Computed values

compound; space group; method; largest atomic moment [μB]; magnetisation [T]; lead of parallel spins over the best other order [meV per magnetic atom]
ZnMnTeO6; #163; r²SCAN+U; 2.59; 0.00; -2